DFT results

one-shot HSE06 on r²SCAN+rVV10 orbitals and geometries predicts that a free-standing (011) film of 6 cation layers cut from polar orthorhombic (Pca21) HfO2 (polar axis c, bare) (remark: not checked against measurements; it may have no barrier to the lower form; only metastable; the k-mesh can miss a band edge) has an electron affinity (from the bulk band edge, polarization's positive face) of 0.50 eV and an electron affinity (from the bulk band edge, polarization's negative face) of 1.81 eV.
HSE06 on r²SCAN+rVV10 geometries predicts that a free-standing (001) slab of monoclinic (P21/c) Hf₀.₅Zr₀.₅O₂ with 8 cation layers (Hf and Zr occupying alternate planes, relaxed in-plane cell vectors, as-cleaved areas used, adsorbate-free) (remark: not checked against measurements; the k-mesh can miss a band edge) has an electron affinity (from the bulk band edge, face with the higher vacuum level) of 3.26 eV and an electron affinity (from the bulk band edge, face with the lower vacuum level) of 3.08 eV.
one-shot HSE06 on r²SCAN+rVV10 orbitals and geometries predicts that a polar o-phase (Pca21) ZrO₂ (100) film with 6 layers of metal ions and vacuum on both sides (polar axis along c, 1 H₂O adsorbed on each surface per 26 Å² cell) (remark: not checked against measurements; sensitive to the arrangement of H; the k-mesh can miss a band edge) has an electron affinity (from the bulk band edge, mean of both faces) of 2.31 eV.